First-principles data

A neutral O vacancy ($\mathrm{V_{O}}$) in trigonal C1 N2 O2 Y2 [P$\bar{3}$m1] (under oxygen-rich conditions) was studied in r2SCAN meta-GGA, where its formation energy equals 7.0 eV.